DFT results

CuAs2O6 (C2/m)
functional: r2SCAN+U+rVV10
bulk modulus B_0: 171 GPa

lenaite (silver iron sulfide)
functional: DFT (r2SCAN)
bulk modulus B_0: 66 GPa

MoAs2O7 (P21/c)
functional: r2SCAN+rVV10
position of the hole polaron level relative to the valence band edge: 1.34 eV
self-trapped hole (STH) binding energy: 0.45 eV

OSbSc₃ (Pm3̄m)
functional: r2SCAN+rVV10
calculated electronic band gap: 0.00 eV